Calculated properties

## tetragonal intermetallic SrMg₂Y (110) (P4/mmm, #123), 8.4 Å thick film
GGA-PBEsol results
calculated electronic band gap: 0.0 eV